Calculations on the P adatom on the (0001) surface of Ru (space group P6$_{3}$/mmc) (A step (close-packed, square microfacet) of the unreconstructed stepped (01$\bar{1}$9) surface, 10.5 Å mean terrace width, A/B steps alternating, 1 P every 8.1 Å along the step) with r2SCAN+rVV10 on rescaled PBEsol geometries (remark: this method missed its lab check) yield an energy gain on moving from the preferred terrace site to the preferred step site (positive if more stable at the step) of 0.77 eV, a change in step energy per unit length on moving P from the terrace to the step of -95 meV/Å, a log10 enrichment factor of the preferred step site over the preferred terrace site from dilute-limit Boltzmann statistics at 25 °C of 13.0, a log10 enrichment factor of the preferred step site over the preferred terrace site from dilute-limit Boltzmann statistics at 200 °C of 8.2 and a log10 enrichment factor of the preferred step site over the preferred terrace site from dilute-limit Boltzmann statistics at 400 °C of 5.8.
With DFT-PBEsol, we obtain for cobalt as a solute on the (100) face of Cu (space group Fm$\bar{3}$m) ((9 $\bar{1}$ 1) vicinal without reconstruction, 11.4 Å wide terraces separated by steps running along [011], Co–Co spacing 7.6 Å parallel to the steps) (remark: the same calculation in r2SCAN+rVV10 missed its lab check) an energy gain on moving from the preferred terrace site to the preferred step site (positive if more stable at the step) of 0.20 eV, a change in step energy per unit length on moving Co from the terrace to the step of -26 meV/Å, a log10 enrichment factor of the preferred step site over the preferred terrace site from dilute-limit Boltzmann statistics at 25 °C of 3.3, a log10 enrichment factor of the preferred step site over the preferred terrace site from dilute-limit Boltzmann statistics at 200 °C of 2.1 and a log10 enrichment factor of the preferred step site over the preferred terrace site from dilute-limit Boltzmann statistics at 400 °C of 1.5.
With RPBE on rescaled PBEsol geometries, we obtain for the O adatom on the (110) surface of W (space group Im$\bar{3}$m) ((5 4 $\bar{1}$) vicinal without reconstruction, 11.6 Å wide terraces separated by steps running along [1$\bar{1}$1], O–O spacing 8.2 Å parallel to the steps) (remark: the same calculation in r2SCAN+rVV10 missed its lab check) an energy gain on moving from the preferred terrace site to the preferred step site (positive if more stable at the step) of 0.45 eV, a change in step energy per unit length on moving O from the terrace to the step of -54 meV/Å, a log10 enrichment factor of the preferred step site over the preferred terrace site from dilute-limit Boltzmann statistics at 25 °C of 7.6, a log10 enrichment factor of the preferred step site over the preferred terrace site from dilute-limit Boltzmann statistics at 200 °C of 4.8 and a log10 enrichment factor of the preferred step site over the preferred terrace site from dilute-limit Boltzmann statistics at 400 °C of 3.4.